PET-MAD-S 1.6 (machine-learned potential) run on Al2Ga2InAs5 (R3m, no. 160) finished: elastic constant C44 = 32.19 GPa, Poisson's ratio (Hill average) = 0.257, Vickers hardness (empirical estimate) = 5.522 GPa, longitudinal speed of sound in a polycrystal = 4.862 km/s, transverse speed of sound in a polycrystal = 2.779 km/s, elastic Debye temperature = 318.9 K
PET-OMat-S (machine-learned potential) run on CoCu (P-6m2) finished: elastic constant C44 = 48.78 GPa
SevenNet-l3i5 (machine-learned potential) run on SrLiAl (P63/mmc) finished: elastic constant C44 = 11.39 GPa, highest zone-centre vibration of the computed cell = 278.9 cm⁻¹, Poisson's ratio (Hill average) = 0.263, longitudinal speed of sound in a polycrystal = 4.077 km/s, transverse speed of sound in a polycrystal = 2.312 km/s, elastic Debye temperature = 251.1 K
Stillinger-Weber (force field) run on HgZn3S2Te2 (P3m1, no. 156) finished: elastic constant C44 = 24.48 GPa, highest zone-centre vibration of the computed cell = 409.8 cm⁻¹
MACE-MPA-0 (machine-learned potential) run on GaAlInScO6 (R3, no. 146) finished: elastic constant C44 = 74.36 GPa, highest zone-centre vibration of the computed cell = 637.7 cm⁻¹, energy of mixing from ScInGa2O6 and ScInAl2O6 in the R3 structure = -2.479 meV/atom, Poisson's ratio (Hill average) = 0.305, longitudinal speed of sound in a polycrystal = 7.400 km/s, transverse speed of sound in a polycrystal = 3.920 km/s
PET-OMat-S (machine-learned potential) run on NiPd2IrGe2 (P-4m2, no. 115) finished: elastic constant C44 = 26.51 GPa
PET-OMat-S (machine-learned potential) run on Pt3Ti3GeSi2 (P-62m, no. 189) finished: elastic constant C44 = 82.42 GPa, highest zone-centre vibration of the computed cell = 404.1 cm⁻¹, Poisson's ratio (Hill average) = 0.338, longitudinal speed of sound in a polycrystal = 5.009 km/s, transverse speed of sound in a polycrystal = 2.479 km/s, elastic Debye temperature = 332.7 K
SevenNet-0 (machine-learned potential) run on ZrHfPb2O6 (R3m, no. 160) finished: elastic constant C44 = 38.37 GPa, Poisson's ratio (Hill average) = 0.315, longitudinal speed of sound in a polycrystal = 4.675 km/s, transverse speed of sound in a polycrystal = 2.431 km/s, elastic Debye temperature = 328.7 K
PET-OMAD-S (machine-learned potential) run on MoTiC (P3m1, no. 156) (remark: doubtful: the cell is unstable against strain in DFT) finished: elastic constant C44 = 45.28 GPa
PET-OMAD-S (machine-learned potential) run on Sn6CuAuAg4 (R-3, no. 148) finished: elastic constant C44 = 27.77 GPa, highest zone-centre vibration of the computed cell = 194.2 cm⁻¹, Poisson's ratio (Hill average) = 0.392, longitudinal speed of sound in a polycrystal = 3.282 km/s, transverse speed of sound in a polycrystal = 1.386 km/s, elastic Debye temperature = 167.1 K
PET-OMAD-S (machine-learned potential) run on V3Nb2TaN6 (P-6m2, no. 187) finished: elastic constant C44 = 206.9 GPa
PET-MAD-S 1.6 (machine-learned potential) run on Ge2SnN4 (R3m, no. 160) finished: elastic constant C44 = 118.5 GPa, highest zone-centre vibration of the computed cell = 877.0 cm⁻¹
DFT-PBEsol run on gallium telluride (I4/mcm, no. 140) (remark: doubtful) finished: elastic constant C44 = 24.65 GPa, Poisson's ratio (Hill average) = 0.217, longitudinal speed of sound in a polycrystal = 3.138 km/s, transverse speed of sound in a polycrystal = 1.885 km/s, elastic Debye temperature = 208.8 K [lab value: GaTe (monoclinic, C2/m): Debye temperature = 158 K]
PET-OMat-S (machine-learned potential) run on NiPdCo (P3m1, no. 156) finished: elastic constant C44 = 69.64 GPa
PET-OMat-S (machine-learned potential) run on Sn2ZnNi (P-3m1, no. 164) finished: elastic constant C44 = 32.52 GPa
DFT-PBEsol run on LaSiGeNbO8 (I-4m2, no. 119) finished: elastic constant C44 = 32.98 GPa, highest zone-centre vibration of the computed cell = 870.9 cm⁻¹, energy of mixing from LaSi2NbO8 and LaGe2NbO8 in the I-4m2 structure = 10.68 meV/atom, Poisson's ratio (Hill average) = 0.360, longitudinal speed of sound in a polycrystal = 6.821 km/s, transverse speed of sound in a polycrystal = 3.188 km/s
MACE-MPA-0+D3(BJ) (machine-learned potential) run on Hg2Cd3S4Se (R3m, no. 160) finished: elastic constant C44 = 10.07 GPa
PET-OMat-S+D3(BJ) (machine-learned potential) run on BiSbSe3 (R3m, no. 160) finished: elastic constant C44 = 22.12 GPa, Poisson's ratio (Hill average) = 0.286
PET-OMat-S (machine-learned potential) run on CaCoNiAs2 (I-4m2) finished: elastic constant C44 = 47.43 GPa
PET-OMAD-S (machine-learned potential) run on Si3C2Ge (I-4m2, no. 119) finished: elastic constant C44 = 104.5 GPa
PET-OMat-S (machine-learned potential) run on GeSi2C2Sn (P3m1, no. 156) finished: elastic constant C44 = 59.60 GPa, Poisson's ratio (Hill average) = 0.253, Vickers hardness (empirical estimate) = 9.852 GPa
MACE-MPA-0 (machine-learned potential) run on TaNbRu2 (P4/mmm) finished: elastic constant C44 = 42.53 GPa
PET-OMat-S (machine-learned potential) run on Ge3C (P3m1, no. 156) finished: elastic constant C44 = 46.29 GPa
SevenNet-0+D3(BJ) (machine-learned potential) run on TlLuAsCl (R3m, no. 160) finished: elastic constant C44 = 11.97 GPa, Poisson's ratio (Hill average) = 0.328